Task: estimate the optB86b-vdW on r2SCAN geometries result for vacancy-assisted Li migration in AlRu (space group No. 221) (replacing ruthenium, paired with a vacancy on the Ru sublattice, rich limits from elemental solids or vacancy formation energy falling to zero, secondary compounds ignored) (remark: the same calculation in r2SCAN missed its lab check; an upper bound; diffusion in real samples may be far faster).
Answer: Ru-rich activation energy for diffusion via equilibrium vacancies 3.70 eV and Al-rich activation energy for diffusion via equilibrium vacancies 2.45 eV

Q: What does transition-state theory on rev-vdW-DF2//r2SCAN+rVV10 give for the reaction C2H5* → H* + C2H4(g) (β-hydride elimination; the group's β H atom goes to a surface As atom that is bonded to its site) at a threefold atom at the trench's edge and the dimer atom that it bears (Ga-C2H5 and bare As) on otherwise clean GaAs(001) with the β2(2×4) reconstruction (2.55 nm² supercell) (remark: not checked against measurements; the products lie above the transition state)?
A: The log10 of the rate coefficient for crossing the barrier, in s⁻¹, at 400 °C is 2.7, the log10 of the rate coefficient for crossing the barrier, in s⁻¹, at 550 °C is 4.6 and the log10 of the rate coefficient for crossing the barrier, in s⁻¹, at 700 °C is 5.9.

Q: What does r2SCAN+rVV10 give for Mg-Ti co-doped wurtzite GaN with 8.33% Mg and 8.33% Ti on the cation sites (stress-free, single Ga$_{40}$Mg$_{4}$Ti$_{4}$N$_{48}$ special quasirandom structure, collective polarization reversal through the hexagonal-BN-like intermediate)?
A: The volume per cation at the transition state is 22.23 Å^3, the (c/a)_TS is 1.380 and the calculated band gap (at the transition state) is 1.81 eV.

Q: What does r2SCAN ΔSCF on r2SCAN+rVV10 geometries give for a Cl atom (bonded to Hf of the surface; accepting an H bond from O) of reacted SiMe3Cl (split into C3H9Si (on O) and Cl (on Hf)) on OH-terminated m-HfO$_{2}$(001) (7.6 bridging OH nm⁻²) (0.95 nm⁻² coverage) (remark: not checked against measurements; other products may be lower)?
A: The Cl 2p3/2 binding energy shift relative to Cl bonded to Si in gas-phase trimethylchlorosilane is -2.51 eV, the initial-state part of the Cl 2p3/2 shift (relative to Cl bonded to Si in gaseous SiMe3Cl) is -0.99 eV and the final-state (screening) part of the Cl 2p3/2 shift (relative to Cl bonded to Si in gaseous SiMe3Cl) is -1.52 eV.

Q: What does HISS give for substitutional Cl on the O site in amorphous In-Ga-O (In:Ga = 1:5) (O site, d(Ga–O) = 1.87, 1.89 Å and d(In–O) = 2.13 Å in the defect-free cell) (remark: a learned potential made the glass; not checked against measurements; one site in one model; includes a lasting rearrangement of the glass)?
A: The E$_{CBM}$ - E(+1/−1) is -0.01 eV.

Task: estimate the LAK on r2SCAN geometries result for an O atom (bonded to 3 In and 1 Zn; 3.28 Å from the defect) at an O vacancy holding one H (charge +1; as H on metal; the missing O was bonded to 3 In; nearest metals In at 2.1 Å, In at 2.3 Å, In at 2.4 Å, In at 2.9 Å and Zn at 3.2 Å) in amorphous In-Ga-Zn-O (In:Ga:Zn = 10:1:1) (remark: such values missed their lab check; a learned potential made the glass).
Answer: ¹⁷O QCC (C_Q) 3.08 MHz

Q: What does r2SCAN+rVV10//rev-vdW-DF2 give for HCN on N-terminated ε-TaN(10$\bar{1}$1) (remark: the same calculation in rev-vdW-DF2 missed its lab check on binding energies)?
A: The adsorption Gibbs free energy ΔG$_{ads}$(T, p) at T = 200 °C and p = 10 Pa, harmonic approximation is -2.38 eV, the adsorption Gibbs free energy ΔG$_{ads}$(T, p) at T = 300 °C and p = 10 Pa, harmonic approximation is -2.11 eV and the adsorption Gibbs free energy ΔG$_{ads}$(T, p) at T = 400 °C and p = 10 Pa, harmonic approximation is -1.85 eV.

Task: estimate the DFT-PBEsol result for Ti-substituted ZrO$_{2}$ (monoclinic, P21/c) with a Ti cation fraction of 6.25% (in-plane lattice fixed to the polar phase's (001) plane at +1% biaxial strain, most stable orientation of this phase, one Zr$_{30}$Ti$_{2}$O$_{64}$ special quasirandom structure) (remark: not checked against measurements).
Answer: short lattice constant of the pseudocubic cell 5.080 angstrom, pseudocubic lattice parameter b$_{pc}$, with a$_{pc}$ ≤ b$_{pc}$ ≤ c$_{pc}$ 5.228 angstrom and longest pseudocubic axis 5.301 angstrom

Task: estimate the ωB97M-V with measured sublimation enthalpies and rev-vdW-DF2's formation energy of the solid result for the reaction 3 Ir(acac)3(g) + 1/2 Si2Cl6(g) + 15 H2(g) → Ir3Si(s) + 9 CH3CHCH2(g) + 9 CH2CO(g) + 3 HCl(g) + 9 H2O(g) (acac: acetylacetonate) (remark: this method missed its lab check).
Answer: reaction enthalpy at 298 K 8.12 eV

Task: estimate the ωB97X-D3(BJ) result for gaseous InMe(O2CH)⁻ (singlet, anion of: (formato)(methyl)indium).
Answer: Hirshfeld charge on In 0.01 e, Hirshfeld charge of the methyl ligand -0.39 e and Hirshfeld charge on the formato ligand -0.62 e

Q: What does HSE06-D3(BJ)//r2SCAN+rVV10 with a ωB97M-V cluster correction give for the etch step (*O)2SiF2 + HF(g) → (*O)SiF3 + *OH (HF breaking the Si-O back bond; once the site has reacted with 1 HF) on SiO$_{2}$(101) (α-cristobalite, 4.9 F/nm²) (cell area 1.63 nm²) (remark: not checked against measurements)?
A: The ΔE$_{ads}$ prior to reaction (< 0 when bound) is -0.16 eV and the energy change on forming the product from the separated reactants is -0.16 eV.

Task: estimate the r2SCAN-D4//ωB97X-D3(BJ) result for the appearance of H⁺ from gaseous WHCl$_{4}$ under electron impact (co-products: WCl$_{4}$ + 2 e⁻) (remark: not checked against measurements).
Answer: E$_{th}$ (thermochemical, 0 K) 15.54 eV